Calculated properties

With SevenNet-l3i5 (machine-learned potential), we obtain for TaLi2O3 (space group C2/m, #12) (Immm ordering) an energy relative to the C2/m order of -8.724 meV/atom.
Calculations on Zn2BaRb2S4 (space group P-1, #2) (P-1 configuration, 25% heteroatomic pairs) with r2SCAN yield an energy relative to the C2/m order of 57.46 meV/atom.
Calculations on Pb3HgTe4 (space group C2/c) (P1 order with 42% unlike pairs) with PBEsol yield an energy relative to the C2/m order of -0.929 meV/atom.
With HSE06, we obtain for MoNb2TaC4 (space group P-1, #2) (P-1 ordering) (remark: doubtful: it includes the strain energy of another functional's geometry) an energy relative to the C2/m order of -10.21 meV/atom.
With PBEsol, we obtain for Li2SnI4 (space group P1) (P1 order with 38% unlike pairs) an energy relative to the C2/m order of 2.172 meV/atom.
Calculations on ZrICl (space group P1) (Cm order) with rVV10 yield an energy relative to the C2/m order of 37.32 meV/atom.
With MACE-MPA-0 (machine-learned potential), we obtain for SnPtSe3 (space group P-1, #2) (P-1 ordering) (remark: doubtful: it includes the strain energy of another functional's geometry) an energy relative to the C2/m order of 5.100 meV/atom.
Calculations on SnTa2S6 (space group P1, #1) (P1 ordering) with HSE06+D3(BJ) (remark: doubtful: it includes the strain energy of another functional's geometry) yield an energy relative to the C2/m order of 30.47 meV/atom.
With HSE06, we obtain for Ni2Pt3Fe (space group P1, #1) (P1 ordering) (remark: doubtful: it includes the strain energy of another functional's geometry) an energy relative to the C2/m order of -17.07 meV/atom.
Calculations on AuCu2Ba4 (space group P1, #1) (P1 ordering) with optB88-vdW (remark: doubtful: it includes the strain energy of another functional's geometry) yield an energy relative to the C2/m order of -1.722 meV/atom.
Calculations on Cu2AgCo9 (space group P-1, #2) (P-1 configuration, 50% heteroatomic pairs) with EAM (force field) yield an energy relative to the C2/m order of 2.134 meV/atom.
With rMS-RPBEl, we obtain for AlTa2HfC4 (space group P1, #1) (remark: doubtful: it includes the strain energy of another functional's geometry) an energy relative to the C2/m order of -4.840 meV/atom.